| Crystal | Case | Theory | Remark | Trap depth below E$_C$ of the (+2/0) level, with the energetically preferred site taken for each charge [eV] |
|---|---|---|---|---|
| an O vacancy in amorphous InGaZnO4 (cooled at 270 K/ps) | 168-atom sample no. 5 | HSE06 (relaxed in HSE06) | a learned potential made the glass; not checked against measurements; the RPA puts such levels lower in energy; corrected for the glass's own relaxation | 0.25 |